HSE06 on r2SCAN+rVV10 geometries predicts that a slab model of the orthorhombic Pca21 ZrO2 (011) surface (free-standing, 6 cation layers) (bulk polarization along c, pristine surfaces) (remark: not checked against measurements; it may have no barrier to the lower form; only metastable; the k-mesh can miss a band edge) has an ionisation energy (polarization's positive face) of 5.80 eV, an ionisation energy (polarization's negative face) of 6.97 eV, an electron affinity (polarization's positive face) of 1.40 eV, an electron affinity (polarization's negative face) of 2.57 eV and a calculated band gap (counting any surface states) of 4.40 eV.
rev-vdW-DF2 predicts that the surface reaction CH3OH_ads → CH2OH_ads + H_ads on Ru(10-15) with 8.9 × 10¹⁴ cm⁻² of preadsorbed CO (simulation cell of 1.35 nm² in the surface plane) (remark: this method missed its lab check on clean surfaces' barriers; the barrier may be too high, as the path starts above the reactants' lowest state; the layer rearranges into a higher form than its reference, and a lower one may exist; the search may have missed a lower arrangement of the layer) has an activation barrier from the adsorbed reactant of 0.79 eV, a reverse activation barrier from the separately adsorbed products of 0.62 eV and an energy of the transition state less that on the clean surface, both relative to the gas of 0.44 eV.